[DFT-PBEsol] monoclinic Hf0.5Zr0.5O2 (P21/c), lattice-matched to the polar phase's (101) plane under -3% biaxial strain, own minimum-energy orientation, cation disorder from a single Hf16Zr16O64 SQS (remark: not checked against measurements; the monoclinic phase is strongly distorted): energy relative to the polar orthorhombic Pca2_1 film = -13.1 meV per formula unit
[r2SCAN+rVV10] β-Si3N4(0001) (NH2: 6.0/nm², NH: 6.0/nm²), reaction Ta-N-H* + Ti(NMe2)4 → Ta-N-Ti(NMe2)3* + HNMe2 (next cycle's ligand exchange; following N-H* + TaCl5 → N-TaCl4* + HCl and then N-TaCl4* + NH3 → N-TaCl3(NH2)* + HCl and then N-TaCl3(NH2)* + NH3 → N-TaCl2(NH2)2* + HCl and then N-TaCl2(NH2)2* + NH3 → N-TaCl(NH2)3* + HCl and then N-TaCl(NH2)3* + NH3 → N-Ta(NH2)4* + HCl; the grafted Ta is bonded to one NH of the surface), 1.50 nm² surface cell (remark: not checked against measurements; other bonds change too): reaction energy after byproduct desorption, relative to the separated reactants = -0.38 eV, E(adsorbed products before desorption) − E(separated reactants) = -1.14 eV, energy change on desorption of the product molecule (adsorbed → gas) = 0.76 eV
[B3LYP-D4/C-PCM] second transition state in the aqueous cleavage of the Si-O bond of Si(OH)2-O in the ring Si(OH)2O(SiH2O) (a cluster model of strained SiO2) by H3PO4 with H3O⁺, 3 further explicit waters, etchant at 1 mol/L, its parts already together, associative path; at this point: Si-O breaks and H transfer: silicon–oxygen separation along the bond to the leaving group = 1.924 Å, unsigned wavenumber of the imaginary mode = 433 cm^-1
[HSE06 + one-dimensional multiphonon theory] cubic O3Sc2, Al_Sc, Sc site with 6 O ligands, mean bond length 2.12 Å, net spin moment 0 μB when the charge is 0 and 1 μB when it is -1 (remark: from an extrapolated curve; such values missed their lab check badly, and real capture can be far faster): direct multiphonon-emission cross section for conduction-band electron capture at 300 K, q = 0 = 1e-19 cm², direct multiphonon-emission cross section for conduction-band electron capture at 150 K, q = 0 = 2.5e-21 cm², direct multiphonon-emission cross section for conduction-band electron capture at 450 K, q = 0 = 7.3e-19 cm², Cn (300 K, direct multiphonon capture, defect charge q = 0 before capture) = 1.2e-12 cm³/s, apparent activation energy for thermally activated electron capture, from σn(T) near 300 K, capture at charge 0 = 0.14 eV
[transition-state theory on RPBE with r2SCAN+rVV10's prefactor] single Pb atom adsorbed on Ta(110) (remark: the same calculation in r2SCAN+rVV10 missed its lab check on barriers): adatom hop rate per path along the easy diffusion direction at 25 °C = 9.3e+09 s⁻¹, adatom hop rate per path along the easy diffusion direction at 100 °C = 2.2e+10 s⁻¹
[B2GP-PLYP-D3(BJ)//ωB97X-D3(BJ)] the gas-phase ion-pair formation e⁻ + MnCp(C2Me2)(CO) → Mn(C2Me2)(CO)⁺ + Cp⁻ + e⁻, C2Me2: 2-butyne (remark: not checked against measurements; a ground state's spin is unsure; spin-contaminated): thermochemical onset at 0 K = 7.29 eV
[DFT-r2SCAN] one Cl atom replacing one O atom in amorphous In-Ga-Zn oxide (In:Ga:Zn atomic ratio 3:2:1), O site originally coordinated by two Ga (1.86, 1.95 Å) and one In (2.15 Å), Fermi level at the CBM, referenced to ½Cl2 and ½O2 (remark: a learned potential made the glass; not checked against measurements; one site in one model; includes a lasting rearrangement of the glass): formation energy in charge state +1 = 0.82 eV
[transition-state theory with Eckart tunneling on PW6B95-D3(BJ)//ωB97X-D3(BJ)] gas-phase oxidative addition Rh(EtCp)(CO) + HF → RhH(EtCp)F(CO) (remark: the same calculation in ωB97M-V missed its lab check on rates; may be far slower at low pressure): decadic logarithm of the reaction rate constant in cm³ per molecule per second at 100 °C in the high-pressure limit = -15.7, decadic logarithm of the reaction rate constant in cm³ per molecule per second at 200 °C in the high-pressure limit = -15.2, decadic logarithm of the reaction rate constant in cm³ per molecule per second at 300 °C in the high-pressure limit = -14.9, decadic logarithm of the reaction rate constant in cm³ per molecule per second at 400 °C in the high-pressure limit = -14.7
[HISS] HfSiO4 (I41/amd), F on O's site, net spin 0 μB at charge +1 and 1 μB at charge 0 (remark: one charge is never the lowest (negative U); such values missed their lab check): Franck–Condon shift dFC in charge state +1, from the geometry of charge state 0 = 3.49 eV, Franck–Condon shift dFC in charge state 0, from the geometry of charge state +1 = 1.23 eV
[r2SCAN+rVV10//rev-vdW-DF2] CH3CH2I* → CH2CH2I* + H* on Mo(110) precovered with 1.7 C6H6/nm², 1.75 nm² surface supercell (remark: the same calculation in rev-vdW-DF2 missed its lab check on clean surfaces' barriers; the saddle is mainly another motion than the bond's breaking; a reactant or product has no intact minimum; further bonds break past the saddle; the top lies below the separated reactants or products): transition-state energy relative to the adsorbed reactant = -0.02 eV
[rev-vdW-DF2] OH-terminated α-cristobalite SiO2(101) with 4.9 single Si-OH groups per nm², band of the bend of CH bonded to two C and Hf (the 2nd highest in wavenumber of 6 such; 2 modes per cell) at the reacting site after the step O-H* + HfCp2Cl2 → O-Hf(C5H5)2Cl* + HCl, 1.6 nm² supercell (remark: such values missed their lab check in r2SCAN+rVV10; the product may have lower forms): harmonic freq. (intensity-weighted avg.) = 1247 cm^-1
[r2SCAN-D4/SMD//B3LYP-D4] the aqueous oxidation of the Si-B bond of SiH2(OH)-BH3⁻ (a cluster model of boron-doped silicon) by H2O2 with NH3, 3 further explicit waters, etchant at 1 mol/L, its parts already together, an alternative to the lowest path found, multistep oxidation (remark: this method missed its lab check): Gibbs free energy of activation ΔG‡ at 25 °C for the greatest climb from the reactants or any previously reached minimum = 68.8 kJ/mol
[rev-vdW-DF2] dissociation of adsorbed OH into H* and O* on Ir(211) at an O precoverage of 9.1 nm⁻², 1.09 nm² surface supercell (remark: this method missed its lab check on clean surfaces' barriers; the layer rearranges into a lower form than its reference; the layer rearranges into a higher form than its reference, and a lower one may exist; the layer has a lower arrangement that the search missed; the search may have missed a lower arrangement of the layer): activation barrier for the back reaction starting from separately adsorbed products = 0.60 eV
[optB86b-vdW on r2SCAN geometries] N5Ta4 (I4/m, tetragonal), rhodium hopping between interstitial positions (remark: not checked against measurements): Em along [001] = 4.48 eV, upper bound on the 3D migration barrier = 4.54 eV, transition-state solution energy of Rh, highest saddle, vs. elemental bulk Rh = 7.38 eV
[DFT-r2SCAN] amorphous form of In2O3, O atom (bonded to 4 In; 3.14 Å from the defect) at an O vacancy with one H 2.1 Å away (charge -1; as H on metal; the missing O was bonded to 3 In; the metals nearest to the vacant site are In at 1.6 Å, In at 1.8 Å, In at 2.1 Å, In at 3.6 Å and In at 3.8 Å) (remark: such values missed their lab check; a learned potential made the glass; it may ionize in a larger cell; metals trap two of the electrons, and in HSE06 such forms are almost never as stable as charge +1): ¹⁷O C_Q = -3.49 MHz, η (EFG) = 0.46
[r2SCAN + Kubo-Greenwood on PBEsol geometries] W (Im-3m, cubic), vanadium atoms randomly occupying tungsten lattice sites, 25.0 defects per 100 lattice sites, static lattice, directionally averaged (remark: the extrapolation to zero broadening is over 20% unsure; spin-orbit coupling, which is left out, would probably raise it): residual (zero-temperature) resistivity = 4.2 μΩ·cm, ρ_res/c (c = defect concentration) = 0.17 μΩ cm per % of sites